- Pd₃Cu(101̄0) surface (space group #194), 9.3 Å slab: rMS-RPBEl (remark: doubtful) density of states within about 0.2 eV of the Fermi level 1.194 states/eV per atom
- LaAu₂ZnAl(100) surface (space group #119), 8.4 Å slab: r²SCAN density of states within about 0.2 eV of the Fermi level 0.668 states/eV per atom
- ScPt₂In (space group #123): HSE06 density of states within about 0.2 eV of the Fermi level 0.318 states/eV per atom, mean Fermi velocity 7.786 10⁵ m/s
- Au₂Ag (space group #139): r²SCAN density of states within about 0.2 eV of the Fermi level 0.287 states/eV per atom, mean Fermi velocity 11.52 10⁵ m/s
- La₂Cu₂O₅(100) surface (space group #55), 5.4 Å slab: HSE03 density of states within about 0.2 eV of the Fermi level 0.411 states/eV per atom
- Ca₃Cu₂Al₇(100) surface (space group #12), 13.5 Å slab: LDA density of states within about 0.2 eV of the Fermi level 0.473 states/eV per atom
- ScZrNi₂(110) surface (space group #225), 11.1 Å slab: LDA+SOC density of states within about 0.2 eV of the Fermi level 0.891 states/eV per atom
- AlCu, (010) thin film, ca. 8 Å thick, in the ordered crystal's own setting, outermost Al sites occupied by Ti: MS0 density of states within about 0.2 eV of the Fermi level 0.763 states/eV per atom
- Au₂Ag₃ (space group #71): r²SCAN density of states within about 0.2 eV of the Fermi level 0.248 states/eV per atom
- Hf6MoAl (space group I4/mmm): HSEsol density of states within about 0.2 eV of the Fermi level 0.583 states/eV per atom
- IrCo₅Ni (space group #107): r2SCAN-L density of states within about 0.2 eV of the Fermi level 1.159 states/eV per atom, spin polarisation near the Fermi level -45.92 %, largest spin moment on one atom 1.789 μB
- Co₂AuCuSn₄ (space group #164): r2SCAN+SOC density of states within about 0.2 eV of the Fermi level 0.570 states/eV per atom
- TaNi₃(0001) surface (space group #166), 19.2 Å slab: r²SCAN density of states within about 0.2 eV of the Fermi level 0.391 states/eV per atom
- MgV₂Se₄ (space group #12): rMS-RPBEl density of states within about 0.2 eV of the Fermi level 0.455 states/eV per atom
- PdAuBi₄(010) surface (space group #14), 3.4 Å slab: r²SCAN density of states within about 0.2 eV of the Fermi level 0.448 states/eV per atom
- Zr3NiCu2Al3 (space group P-62m), (10-10) surface, 11.2 Å film: LDA density of states within about 0.2 eV of the Fermi level 0.731 states/eV per atom